DFT results

formula & space group & system & functional & remark & substitution energy [eV] \\
\hline
RhNb & P2/m & Au-on-Rh substitution (Au$_{\mathrm{Rh}}$) (site 2 of 2), 1 out of 12 & DFT (PBEsol) & - & 0.37 \\
AgCu6 & I4/mmm & Au substituting for Ag, 1 in 5 & r2SCAN+SOC & doubtful: it includes the strain energy of another functional's geometry & -0.38 \\
Sr2ScBiO6 & P21/c & Ba substituting for Sr, 1 in 8 & optB88-vdW & doubtful: it includes the strain energy of another functional's geometry & 0.21 \\
RhTaSi & Pnma & vanadium-on-Ta substitution, 1 out of 8 & DFT (r2SCAN) & - & 0.61 \\
K2CuP & Cmcm & Ni substituting for Cu, 1 in 8 & DFT (PBEsol) & - & 0.59 \\
L10 CuAu & - & Sc-on-Cu substitution (Sc$_{\mathrm{Cu}}$), 1 out of 16 & DFT (r2SCAN) & - & -1.70 \\
Ga$_2$CuHf$_6$ & P$\bar{6}$2m & Ge-on-Ga substitution (Ge$_{\mathrm{Ga}}$), 1 out of 6 & DFT (PBEsol) & doubtful & -0.63 \\
Nb2C & P-3m1 & Mn substituting for Nb, 1 in 18 & hybrid DFT (HSE06) & doubtful: it includes the strain energy of another functional's geometry & 1.81 \\